DFT results

## α-cristobalite SiO2(101) with 4.9 single silanols per nm², band of the Si-O stretch of OH bonded to Si (mixed with the motion of the slab's own bonds; bend of OH bonded to Si; the higher in wavenumber of 2 such; 2 modes per cell) at the reacting site before the step O-MoCl4* + BEt3 → O-MoEtCl3* + BEt2Cl (earlier: MoCl5 binds at O-H and loses Cl as HCl), 1.6 nm² cell
rev-vdW-DF2 results
remark: not checked against measurements
integrated IR absorption intensity per cell, polarised along the surface normal: 18 km/mol